formula	case	theory	Wiberg bond index of the Hf–O bond to the leaving group	central Hf atomic charge (IAO) [e]	leaving O atom charge (IAO) [e]
intermediate 1 in the scission of the Hf-O bond of HfO2 (cluster model Hf(OH)F2-OHf(OH)3) by H3PO4 in an aqueous medium	3 further explicit waters, etchant at 1 mol/L, a path on which the metal first binds the new group; at this point: with the bond whole and a new group other than water on the metal	ωB97M-V/SMD//B3LYP-D4	0.47	1.83	-0.82